{"formula": "TiNb3Ir4Co4", "sg": "Imm2", "xc": "SevenNet-0 (machine-learned potential)", "volume [Å³ per atom]": 14.0}
{"formula": "tetragonal CuAg(110) slab", "sg": "P4/mmm", "case": "8.2 Å film", "xc": "SevenNet-l3i5 (machine-learned potential)", "surface energy [J/m²]": 1.01}
{"formula": "monoclinic InBi2S4I(010) slab", "sg": "C2/m", "case": "9.8 Å film", "xc": "PBEsol", "calculated smallest direct gap [eV]": 1.528}
{"formula": "orthorhombic ordered Mg0.5Cd0.5Te", "sg": "Pmm2", "case": "Bi incorporated on the Te sublattice (Bi_{Te}) (site 6 of 6), 16.7% Bi", "xc": "PBEsol", "remark": "doubtful", "net spin moment of the cell [μB]": 0.318, "largest spin moment on one atom [μB]": 0.116}
{"formula": "SrMnPdAs2", "sg": "I-4m2", "xc": "MACE-MPA-0 (machine-learned potential)", "remark": "doubtful: it relaxed to a cell whose proportions differ from the given one's by over 8%; without LO-TO splitting", "highest zone-center phonon frequency [cm⁻¹]": 172}
{"formula": "monoclinic AgNCO", "sg": "P21/m", "case": "Cd incorporated on the Ag sublattice (Cd_{Ag}), 1 in 8", "xc": "r2SCAN+D3(BJ)", "substitution energy [eV]": 0.32}
{"formula": "monoclinic ZrS2Br2", "sg": "C2/m", "xc": "HISS", "calculated band gap [eV]": 2.78}
{"formula": "cubic ZnNi7", "sg": "Fm-3m", "case": "neutral Zn on the Ni site (Zn_{Ni}) (next to 10 Ni and 2 Zn), 32-atom cell, Ni-rich", "xc": "r2SCAN", "remark": "doubtful", "formation energy [eV]": 0.16}
{"formula": "hexagonal V4N2PAs(11-20) slab", "sg": "P-6m2", "case": "4.5 Å film", "xc": "PET-OMat-S (machine-learned potential)", "surface energy [J/m²]": 1.59}
{"formula": "monoclinic Al8IrCu7O16", "sg": "P2/m", "case": "far pair", "xc": "r2SCAN+D3(BJ)-ATM", "net spin moment of the cell [μB]": 4, "largest spin moment on one atom [μB]": 0.859}
{"formula": "monoclinic BiMnS2Br", "sg": "C2/m", "case": "In incorporated on the Mn sublattice (In_{Mn}) (next to 4 Br and 2 S), 1 in 6", "xc": "LDA", "remark": "not the ground state", "net spin moment of the cell [μB]": 24, "largest spin moment on one atom [μB]": 4.239}
{"formula": "monoclinic Ge3As2P", "sg": "C2/m", "xc": "MACE-MPA-0+D3(BJ) (machine-learned potential)", "shear modulus (Hill average) [GPa]": 28.64, "Young's modulus (Hill average) [GPa]": 72.38, "Poisson's ratio (Hill average)": 0.264}
{"formula": "tetragonal MgSrBa2", "sg": "P4/mmm", "case": "Pb incorporated on the Mg sublattice (Pb_{Mg}), 1 in 8", "xc": "r2SCAN", "density of states within about 0.4 eV of the Fermi level [states/eV per atom]": 1.156}
{"formula": "tetragonal Au2EuGe2(100) slab", "sg": "I4/mmm", "case": "4.4 Å film", "xc": "LDA+U+SOC", "calculated band gap [eV]": 0.00}
{"formula": "monoclinic ordered Hg0.6Zn0.4Se", "sg": "Cm", "case": "Bi incorporated on the Hg sublattice (Bi_{Hg}) (site 2 of 3), 1 in 9", "xc": "MACE-MPA-0 (machine-learned potential)", "substitution energy [eV]": 0.56}
{"formula": "cubic Fe4MnSc", "sg": "F-43m", "case": "Os incorporated on the Fe sublattice (Os_{Fe}), 1 in 16", "xc": "LDA", "density of states within about 0.4 eV of the Fermi level [states/eV per atom]": 1.181, "spin polarisation near the Fermi level [%]": 16.85, "net spin moment of the cell [μB]": 38.65, "largest spin moment on one atom [μB]": 3.260}